Simulation summary

Calculations on Bi substituting for Se (site 1 of 3) in a sheet of Hf2PtS3Se3 (1 in 9) with MS1 yield a calculated widest gap near the Fermi level of 0.214 eV and a calculated gap between filled and empty levels of 0.000 eV.
Calculations on a neutral P-on-S antisite (site 5 of 6) in NaYP2S6 (space group P-1) (40-atom cell) with PBEsol yield a calculated widest gap near the Fermi level of 1.518 eV and a calculated gap between filled and empty levels of 0.573 eV.